{"compound": "tetragonal intermetallic ZrPtPd2", "space_group": "#123", "method": "PBEsol", "remark": "without LO-TO splitting", "highest zone-center phonon [cm⁻¹]": 198}